First-principles data

Q: What does DFT-r2SCAN give for a (010)-oriented Sr2PtHfO6 surface in P21/c (top layer 2 O, then Sr2PtHfO2, from the bulk band edges)?
A: The electron affinity (EA) is 3.40 eV.